aluminum (space group Fm-3m), defect pair of copper and off-center fluorine, each replacing one aluminum atom,, 108-site supercell, 3.28 Å apart, on lattice sites 3.99 Å apart, sharing 2 host neighbours, F beside 3 Al by r2SCAN -> shortest fluorine-aluminum distance 1.94 angstrom, off-center displacement of F 1.54 angstrom
Mo3Al (space group Pm-3n), interstitial F, most stable site, F next to 1 Al and 3 Mo by r2SCAN -> shortest fluorine-aluminum distance 1.75 angstrom, shortest fluorine-molybdenum distance 2.07 angstrom, separation of the fluorine atom from the closest ideal F-neighboring aluminum lattice site 1.41 angstrom